Computed values

At the DFT (PBEsol) level, Ca substituting for Al at the (10-14) twin boundary in corundum Al2O3 (charge -1, one solute atom per 0.67 nm²) (remark: not checked against measurements; no finite-size charge correction; the two grains differ in potential) shows a ΔE_seg for the lowest-energy segregation site, bulk Al2O3 substitutional reference (negative = attractive) of -1.72 eV.